First-principles data

With DFT-r2SCAN, we obtain for a (0001)-oriented W2Be3Si surface (P6_3/mmc) a specific surface energy of 2.43 J/m2.

Calculations on a (010)-oriented Ta4AlSiB4 surface (P2/c) with DFT-r2SCAN yield a specific surface energy of 1.87 J/m2.

Calculations on a (110)-oriented Y3Pd2 surface (P4/mbm) with DFT-r2SCAN yield a specific surface energy of 1.21 J/m2.

With DFT-PBEsol, we obtain for a (01-12)-oriented Ca4Cu2Te3 surface (P-3m1) a specific surface energy of 0.54 J/m2.

Calculations on a (101)-oriented Ti2V2C3 surface (C2/m) with DFT-r2SCAN yield a specific surface energy of 2.31 J/m2.

With DFT-r2SCAN, we obtain for a (20-23)-oriented Ti3O surface (P6_3/mmc) a specific surface energy of 2.16 J/m2.

Calculations on the (11-21) surface of NiZn2 (P-62m) (no spin) with DFT-r2SCAN yield a specific surface energy of 1.32 J/m2.

With DFT-r2SCAN, we obtain for a (101)-oriented Cu2Cd3Ge2S8 surface (P-4) (another cut) a specific surface energy of 0.45 J/m2.

With DFT-r2SCAN, we obtain for a (314)-oriented V3Re4Al surface (I4/mmm) a specific surface energy of 3.40 J/m2.

Calculations on a (02-21)-oriented Ti2CoAl3 surface (R-3m) with DFT-r2SCAN yield a specific surface energy of 1.79 J/m2.

Calculations on a (12-2)-oriented Li5Au6Al surface (P2/m) with DFT-r2SCAN yield a specific surface energy of 0.81 J/m2.

With r²SCAN+rVV10, we obtain for the (10-11) surface of NaSn6Ge24WTe32 (R3m) a specific surface energy of 0.35 J/m2.

With DFT-r2SCAN, we obtain for a (010)-oriented Be8Se3S5 surface (Cm) a specific surface energy of 0.58 J/m2.

Calculations on a (20-21)-oriented Hf2TiW3 surface (P6_3/mmc) with DFT-r2SCAN yield a specific surface energy of 2.81 J/m2.

Calculations on a (011)-oriented Gd8CuGa7O24 surface (P2_1/c) with DFT-r2SCAN (remark: may be polar) yield a specific surface energy of 1.53 J/m2.

With DFT-r2SCAN, we obtain for the (10-11) surface of Hf3Zr9O4 (R32) a specific surface energy of 2.01 J/m2.

With DFT-r2SCAN, we obtain for a (100)-oriented Ca3MoO6 surface (P2_1/c) a specific surface energy of 1.03 J/m2.

With DFT-r2SCAN, we obtain for a (001)-oriented CuAgAu2 surface (P4/mmm) a specific surface energy of 1.07 J/m2.

Calculations on a (102)-oriented LuY9Co8Al6 surface (Pm) with DFT-r2SCAN yield a specific surface energy of 1.14 J/m2.

With DFT-r2SCAN, we obtain for a (301)-oriented TiBeSi surface (Pnma) a specific surface energy of 2.33 J/m2.

With DFT-r2SCAN, we obtain for a (10-13)-oriented Zr4SnB2N2 surface (P-6m2) a specific surface energy of 1.73 J/m2.

Calculations on a (111)-oriented chalcopyrite BeGeN2 surface with DFT-r2SCAN (remark: may be polar) yield a specific surface energy of 2.88 J/m2.

Calculations on the (114) surface of LiIn2GaSb2Te2 (P-4m2) with r²SCAN+rVV10 yield a specific surface energy of 0.50 J/m2.

With DFT-r2SCAN, we obtain for a (0001)-oriented Zr4C3S surface (P6_3/mmc) a specific surface energy of 1.51 J/m2.